Computed values

r²SCAN+rVV10 gives the reaction O-SiHMe2* + H2O → O-SiMe2(OH)* + H2 (co-reactant's ligand exchange; following O-H* + SiH2Me2 → O-SiHMe2* + H2; the grafted Si is bonded to one O of the surface) on α-cristobalite SiO2(101) with a single-silanol surface concentration of 4.9 × 10¹⁴ cm⁻² (1.63 nm² cell) (remark: this method missed its lab check on barriers) a ΔE‡ relative to the adsorbed reactants of 1.43 eV, an energy of the transition state with respect to the infinitely separated reactants of 0.72 eV and a reverse energy barrier from the product state before desorption of 2.25 eV.